Formula  Space group  Theory  ρ<sub>calc</sub> [g/cm^3]  Signed distance to the hull of all other phases (positive above) [meV per atom]
V<sub>2</sub>Li<sub>7</sub>O<sub>6</sub>F<sub>3</sub>  C2/m, monoclinic  r2SCAN+U  3.34  22